Calculated properties

amorphous In-Ga oxide (In:Ga = 1:1), In atom (bonded to 5 O; 3.53 Å from the defect) at interstitial H (charge -1; as H on metal; nearest metals Ga at 1.5 Å, In at 2.0 Å, In at 2.8 Å, Ga at 3.1 Å and In at 3.5 Å) by r²SCAN (remark: not checked against measurements; a learned potential made the glass; usually not the lowest form at this charge; without the cell's charged background, about 0.2 eV higher per unit of positive charge; with the core hole its sign may differ) → initial-state In 1s binding-energy shift (relative to its element's mean in the defect-free film) 0.29 eV, initial-state In 1s binding-energy shift (relative to the same atom without the defect) -0.02 eV
a-In-Zn-O (cation ratio In:Zn = 2:1), In atom (neighbours O at 2.01, 2.07, 2.12, 2.17 and 2.40 Å; nearest metal In at 2.93 Å; 2.29 Å from the defect) at an O vacancy (charge +2; the missing O was bonded to 3 In; nearest metals In at 2.3 Å, In at 2.3 Å, In at 2.4 Å, Zn at 3.1 Å and In at 3.6 Å) by r²SCAN (remark: not checked against measurements; a learned potential made the glass; without the cell's charged background, about 0.2 eV higher per unit of positive charge; with the core hole its sign may differ) → initial-state In 1s binding-energy shift (relative to its element's mean in the defect-free film) 0.21 eV, initial-state In 1s binding-energy shift (relative to the same atom without the defect) 0.73 eV
a-In–Ga–Zn–O with cation ratio In:Ga:Zn = 3:1:1, In atom (bonded to 6 O; 2.60 Å from the defect) at interstitial H (charge -1; as a hydroxyl; nearest metals Ga at 2.4 Å, Zn at 2.5 Å, In at 2.6 Å, In at 2.8 Å and In at 2.9 Å) by r²SCAN (remark: not checked against measurements; a learned potential made the glass; it may ionize in a larger cell; metals trap two of the electrons, and in HSE06 such forms are almost never as stable as charge +1; includes a lasting rearrangement of the glass; without the cell's charged background, about 0.2 eV higher per unit of positive charge; with the core hole its sign may differ) → initial-state In 1s binding-energy shift (relative to its element's mean in the defect-free film) -0.10 eV, initial-state In 1s binding-energy shift (relative to the same atom without the defect) 0.35 eV
amorphous In-Ga-Zn oxide (In:Ga:Zn = 2:3:1), In atom (bonded to 5 O; 3.89 Å from the defect) at an O vacancy (charge 0; the missing O was bonded to 2 Ga and 1 Zn; nearest metals Ga at 1.6 Å, Ga at 1.7 Å, Zn at 2.7 Å, Ga at 3.4 Å and Zn at 3.5 Å) by r²SCAN (remark: not checked against measurements; a learned potential made the glass; with the core hole its sign may differ) → initial-state In 1s binding-energy shift (relative to its element's mean in the defect-free film) -0.05 eV, initial-state In 1s binding-energy shift (relative to the same atom without the defect) 0.03 eV
a-In-Ga-O (cation ratio In:Ga = 1:2), In atom (with a share of the trapped electrons; neighbours O at 2.13, 2.14, 2.22 and 2.25 Å; H at 2.33 Å; nearest metal Ga at 2.62 Å; 1.63 Å from the defect) at an O vacancy holding one H (charge -1; as H on metal; the missing O was bonded to 2 In and 1 Ga; nearest metals In at 1.6 Å, Ga at 1.8 Å, In at 2.5 Å, Ga at 3.1 Å and Ga at 3.3 Å) by r²SCAN (remark: not checked against measurements; a learned potential made the glass; metals trap two of the electrons, and in HSE06 such forms are almost never as stable as charge +1; without the cell's charged background, about 0.2 eV higher per unit of positive charge; with the core hole its sign may differ) → initial-state In 1s binding-energy shift (relative to its element's mean in the defect-free film) -0.12 eV, initial-state In 1s binding-energy shift (relative to the same atom without the defect) 0.06 eV
a-In–Ga–Zn–O with cation ratio In:Ga:Zn = 3:2:1, In atom (bonded to 5 O; 3.57 Å from the defect) at interstitial H (charge -1; as a hydroxyl; nearest metals Zn at 2.2 Å, Zn at 2.4 Å, Zn at 2.5 Å, In at 3.0 Å and In at 3.1 Å) by r²SCAN (remark: not checked against measurements; a learned potential made the glass; the structure isn't a minimum in HSE06; it may ionize in a larger cell; metals trap two of the electrons, and in HSE06 such forms are almost never as stable as charge +1; without the cell's charged background, about 0.2 eV higher per unit of positive charge; with the core hole its sign may differ) → initial-state In 1s binding-energy shift (relative to its element's mean in the defect-free film) -0.24 eV, initial-state In 1s binding-energy shift (relative to the same atom without the defect) -0.07 eV
amorphous InGaZnO₄ generated with a cooling rate of 3 K/ps, In atom (with a share of the trapped electrons; neighbours O at 2.09, 2.17 and 2.18 Å; nearest metal In at 2.84 Å; 2.15 Å from the defect) at an O vacancy holding one H (charge -1; as H on metal; the missing O was bonded to 2 In and 2 Zn; nearest metals In at 1.7 Å, Zn at 1.9 Å, In at 2.1 Å, Zn at 2.4 Å and Ga at 3.4 Å) by r²SCAN (remark: not checked against measurements; a learned potential made the glass; it may ionize in a larger cell; metals trap two of the electrons, and in HSE06 such forms are almost never as stable as charge +1; without the cell's charged background, about 0.2 eV higher per unit of positive charge; with the core hole its sign may differ) → initial-state In 1s binding-energy shift (relative to its element's mean in the defect-free film) 0.13 eV, initial-state In 1s binding-energy shift (relative to the same atom without the defect) 0.16 eV